Calculated properties

optB88-vdW//r²SCAN+rVV10 run on OH-terminated amorphous InGaZnO4 (6.9 OH nm⁻²), reaction Ru(tmm)(CO)3 → Ru(tmm)(CO)2* + CO (Ru(tmm)(CO)3 = tricarbonyl(trimethylenemethane)ruthenium) at a full inhibitor layer of (dimethylamino)trimethylsilane (bound by SiMe3(NMe2) + H* → SiC3H9* + C2H7N; 3.4 per nm²), lateral cell area: 1.16 nm² (remark: not checked against measurements; a structure isn't fully relaxed; from a constrained structure, not a true saddle; one patch of a glass that a learned potential made; the slab has a lower form) finished: ΔE_TS (vs. separated reactants) = 3.30 eV, energy barrier with respect to the adsorbed state = 3.86 eV, inhibitor-induced shift in transition-state energy (inhibited minus uninhibited surface, each at its best site) = 2.74 eV